K2TeO3 in P321 was studied in DFT-PBEsol, where its static εr equals 7.7.
InGaAl3P5 in Imm2 (-0.5% biaxial strain in the (001) plane) was studied in DFT-r2SCAN, where its static εr equals 10.4.
Within DFT-PBEsol, ScAlSe2O6F2 in Pm is found to have a static εr of 13.7.
RbAsF4 in C2 was studied in DFT-PBEsol, where its static εr equals 6.8.
Within DFT-PBEsol, two-layer pseudowollastonite (calcium metasilicate) in C2/c (+1% biaxial strain in the (001) plane) is found to have a static εr of 10.8. Experimentally, unstrained CaSiO3 (α, C2/c) has a static permittivity of 6.82 (ceramic, at microwave frequency).
Within DFT-PBEsol, KLiZnTe2 in I-4m2 is found to have a static εr of 12.6.
Within DFT-r2SCAN, Cs2La2SSe3 in P3m1 is found to have a static εr of 11.9.
Al3GaP2As2 in Amm2 (+1.6% uniaxial strain along [100]) was studied in DFT-PBEsol (remark: doubtful), where its static εr equals 11.8.
Within DFT-r2SCAN, LuRhF6 in R-3 is found to have a static εr of 5.7.
Within DFT-r2SCAN, magnesium aluminate spinel in Fd-3m (+2.4% uniaxial strain along [111]) is found to have a static εr of 8.2. Experimentally, unstrained MgAl2O4 (spinel, Fd-3m) has a static permittivity of 8.4 (single crystal, 100 Hz to 100 kHz).
Li2GaScO4 in P2/m was studied in r2SCAN+D3(BJ), where its static εr equals 19.0.
KNa2POS3 in Cm (at 0.5 GPa) was studied in DFT-r2SCAN, where its static εr equals 6.9.